1. triclinic Cd3HgSTe4Zn (space group P1): Stillinger-Weber (force field) enthalpy of mixing ΔH_mix from the I-4 end members HgZn4STe4 and HgCd4STe4 4.038 meV per atom